Computed values

When an In atom (bonded to 6 O; 3.16 Å from the defect) at interstitial H (charge +1; as a hydroxyl; nearest metals Zn at 2.3 Å, Ga at 2.4 Å, Zn at 2.4 Å, In at 2.6 Å and Zn at 2.7 Å) in a-InGaZnO4 cooled at a rate of 3 × 10¹² K/s is calculated with LAK on r2SCAN geometries (remark: such values missed their lab check, which had only other elements; a learned potential made the glass), the quadrupole coupling C_Q of ¹¹⁵In is 225 MHz.